Task: estimate the PBEsol result for iridium cluster containing 5 atoms, supported on tungsten(110) (lowest form found, unreacted with the surface) (remark: the same calculation in r2SCAN+rVV10 missed its lab check).
Answer: cluster binding energy per atom vs. separated adatoms on the surface (positive = bound) 0.27 eV, E_(N−1) + E1 − EN (adsorbed clusters and isolated adatom) 0.46 eV, energy per atom relative to the bulk metal -0.32 eV, per-atom atomisation energy of the adsorbed cluster into gas-phase atoms, leaving the clean slab 8.70 eV and fragmentation energy into adsorbed clusters of 3 and 2 atoms 0.84 eV

Task: estimate the r2SCAN + SOC result for RbAu3Ga2 [Pnma] (r2SCAN structure, axes b < c < a).
Answer: ballistic conductance per unit area across the (001) plane 0.148 ×10¹⁵ S/m², ballistic conductance per unit area across the (100) plane 0.198 ×10¹⁵ S/m², ballistic conductance per unit area across the (010) plane 0.304 ×10¹⁵ S/m², ballistic conductance per unit area across the (110) plane 0.300 ×10¹⁵ S/m², ballistic conductance per unit area across the (101) plane 0.164 ×10¹⁵ S/m² and ballistic conductance per unit area across the (011) plane 0.258 ×10¹⁵ S/m²

Task: estimate the r2SCAN-D4//ωB97X-D3(BJ) result for the gas-phase dissociative electron attachment e⁻ + SiCl3(OPh) → SiCl3 + OPh⁻ (remark: not checked against measurements).
Answer: thermodynamic threshold energy at 0 K 1.71 eV

Task: estimate the r2SCAN+rVV10 result for the band of the Si-O stretch of OH bonded to Si (mixed with the motion of the slab's own bonds; bend of OH bonded to Si; the higher in wavenumber of 2 such; one mode per cell) at the reacting site after the step O-H* + HfCl4 → O-HfCl3* + HCl on (101) surface of α-cristobalite SiO2 with 4.9 Q³ silanols/nm² (1.6 nm² cell) (remark: the product may have lower forms).
Answer: average bond length for the stretching mode 1.619 Å, k∥ (Cartesian, interatomic, along the bond) 27.7 eV/Å² and share of the assigned vibration in the band 48 %

Task: estimate the LAK on r2SCAN geometries result for the 12 In atoms in indium gallium oxide (amorphous, 1 In per 5 Ga) (defect-free, quenched sample 1) (remark: such values missed their lab check, which had only other elements; a learned potential made the glass).
Answer: average magnitude of the ¹¹⁵In quadrupole coupling constant C_Q over all In atoms 239 MHz, site-averaged magnitude of the ¹¹⁵In NMR quadrupolar coupling C_Q (6 sites with 5 O in the first coordination shell) 258 MHz and site-averaged magnitude of the ¹¹⁵In NMR quadrupolar coupling C_Q (6 sites with 6 O in the first coordination shell) 220 MHz

Q: What does scalar-relativistic Hartree-Fock give for a pair of neutral Mg and Cl atoms in vacuum (lowest electronic state found, classical scattering by the repulsive part of the potential, by centre-of-mass energy) (remark: not checked against measurements)?
A: The transport cross section at 100 eV is 2.91 Å², the transport cross section at 300 eV is 1.50 Å², the transport cross section at 1000 eV is 0.689 Å² and the transport cross section at 3000 eV is 0.276 Å².

Task: estimate the r²SCAN result for zb-AlN:Mg,Ti with Mg on 12.5% and Ti on 12.5% of cation sites (stress-free, one quasi-random Al36Mg6Ti6N48 cell) (remark: not checked against measurements).
Answer: relative energy with respect to the wurtzite phase 36.6 meV per formula unit

Task: estimate the LAK ΔSCF on r2SCAN geometries result for an O atom (of a hydroxyl; neighbours Zn at 1.96 Å (which has 4 O), Ga at 2.01 Å (4 O); H at 0.980 Å; 0.98 Å from the defect) at interstitial H (charge -1; as a hydroxyl; nearest metals Ga at 2.6 Å, Zn at 2.6 Å, Zn at 2.7 Å, In at 3.0 Å and Ga at 3.2 Å) in amorphous InGaZnO4 (remark: a learned potential made the glass; it may ionize in a larger cell; metals trap two of the electrons, and in HSE06 such forms are almost never as stable as charge +1; includes a lasting rearrangement of the glass; without the cell's charged background, about 0.2 eV higher per unit of positive charge).
Answer: O 1s binding energy relative to the average for oxygen in the defect-free film 0.50 eV

Task: estimate the r2SCAN+rVV10 result for a free-standing Hf0.5Zr0.5O2 slab (parent phase: tetragonal P42/nmc, orientation: (110), cation layers: 2) (indexed on a 3.6 × 3.6 × 5.2 Å cell, Hf and Zr in alternate planes, with 2 H2O taken up on each face per 26 Å² cell) (remark: the same calculation in HSE06 missed its lab check; sensitive to the arrangement of H; the k-mesh can miss a band edge).
Answer: ionisation energy from the bulk band edge (mean of both faces) 5.91 eV

Task: estimate the HSE06 ΔSCF result for a Si atom (bonded to 1 O at 1.65 Å and 3 Si at 2.34 to 2.38 Å; 5.0 Å from the defect's centre; 2.3 Å into the Si from the interface) at interstitial H (charge 0; spin moment 1 μB; 0.4 Å into the Si from the interface) in a stack of Si4O5N2 layer on the (001) surface of silicon (remark: atoms' shifts narrowly missed their lab check; one small model of the interface; the mean of any spin-split line; the frozen core made Si's shifts 12% too large in test molecules).
Answer: Si 2p BE shift vs. the same atom without the defect -0.02 eV

Task: estimate the PBEsol result for rutile TiO2 with 2 Ti replaced by Sc and 2 by Sb in a supercell of 8 formula units (lowest arrangement found, stress-free, space group C2/m) (remark: not checked against measurements).
Answer: calculated energy gap 1.9 eV

Task: estimate the r2SCAN on r2SCAN+rVV10 geometries result for a free-standing (-201) film of 6 cation layers cut from β (C2/m) Ga2O3 (indexed on a 12.2 × 3.0 × 5.8 Å cell, 2×1 cell, with 4 HF taken up on each face per 45 Å² cell) (remark: not checked against measurements; sensitive to the arrangement of H).
Answer: magnitude of the vacuum potential step across the slab 0.00 eV